Computed values

Crystal, Space group, System, Theory, Remark, Result
BeCuPd2, P4/mmm, (101) face, DFT (r2SCAN), -, work function Φ 4.54 eV
Sn5Te6, C2/m, temperature: 300, DFT (r2SCAN), "without scattering by electrons; metallic, and in good metals electrons carry most of the heat; the lattice part leaves out scattering by electrons, so may be too high", "lattice thermal conductivity along the most conductive direction at 300 K (BTE, r2SCAN) 1.40 W/mK; κL (avg., isotopically pure, 300 K, r2SCAN-BTE) 1.13 W/mK; κL along a at 300 K (BTE, r2SCAN) 1.19 W/mK; lattice thermal conductivity along the b axis at 300 K (BTE, r2SCAN) 1.05 W/mK; c-axis phonon thermal conductivity κph at T = 300 K (Boltzmann transport equation, r²SCAN meta-GGA) 1.28 W/mK"